Simulation summary

## SrSnF6 (space group Fm-3m), (110) surface, ending in 2 F over SrSnF2, from the bulk band edges
r2SCAN results
valence band maximum below the vacuum level: 10.1 eV

## AgAuF4 (silver tetrafluoroaurate) (space group #140), (112) surface, F termination above 2 F, from the bulk band edges
HSE06 results
valence band maximum below the vacuum level: 8.5 eV

## GdMoO4Cl (001) surface (space group #12), Cl termination above Gd, 2 O, O and Mo, from the bulk band edges
r2SCAN results
valence band maximum below the vacuum level: 8.7 eV

## olivine-type Mg2SiSe4 (011) surface, half a layer of MgSe2 termination above Mg, from the bulk band edges
HSE06 results
valence band maximum below the vacuum level: 6.6 eV

## Y3CuSnS7 (space group P63), (11-20) surface, ending in half a plane of Cu2Sn2S2 over YS2, from the bulk band edges
HSE06 results
valence band maximum below the vacuum level: 6.5 eV

## ordered SnSe0.75S0.25 (102) surface (space group #6), S termination above Se, from the bulk band edges
r2SCAN+rVV10 results
valence band maximum below the vacuum level: 5.2 eV

## Zn2GaO2N (010) surface (space group #36), Zn2GaO2N termination above Zn2GaO2N, from the bulk band edges
HSE06 results
valence band maximum below the vacuum level: 6.8 eV

## Mn4B2S6O25 (10-10) surface (space group #147), O termination above O, from the bulk band edges
HSE06 results
valence band maximum below the vacuum level: 8.6 eV